First-principles data

Calculations on monoclinic LaAlSeS (Pm, No. 6) with TPSS yield a calculated band-gap energy of 0.79 eV.
With HSE06, we obtain for Sc2CdSe4 (Fd-3m) a calculated band-gap energy of 1.40 eV.
Calculations on tetragonal LuSF (P4/nmm, No. 129) with rev-vdW-DF2 (remark: doubtful: the cell isn't fully relaxed) yield a calculated band-gap energy of 1.25 eV.
Calculations on cubic boron nitride (F4̄3m, No. 216) (uniaxial strain ∥ [001]: +2.4%) with HISS yield a calculated band-gap energy of 6.40 eV. Measurements on unstrained BN (cubic, F-43m) find a band gap of 6.4 eV.
Calculations on cinnabar (mercury(II) sulfide) (uniaxial strain ∥ [0001]: -0.75%) with GW (G₀W₀@HSE06) yield a calculated band-gap energy of 2.63 eV. In the lab, unstrained HgS (α (cinnabar, hexagonal), P3121) shows a band gap of 2.0 eV.
With HSE06, we obtain for Sc3NiAl3Si2 (P-62m) a calculated band-gap energy of 0.00 eV.
Calculations on 9R-barium ruthenium trioxide (strained +5.4% in shear between [11̄00] and [112̄0]) with HISS yield a calculated band-gap energy of 0.00 eV.
With HSE06, we obtain for hexagonal CsDyS₂ (P6₃/mmc, No. 194) a calculated band-gap energy of 0.00 eV.
With HSE06, we obtain for monoclinic PtS₆F₂ (C2/m, No. 12) a calculated band-gap energy of 2.58 eV.
Calculations on tetragonal BSi₂P (I4̄2d, No. 122) with optB88-vdW yield a calculated band-gap energy of 0.49 eV.
With HSE06, we obtain for tetragonal Ti₄CoAg (P4/mmm, No. 123) a calculated band-gap energy of 0.00 eV.
Calculations on monoclinic Li₂LaLuTe₄ (P2/m, No. 10) with r2SCAN+D3(BJ) yield a calculated band-gap energy of 1.45 eV.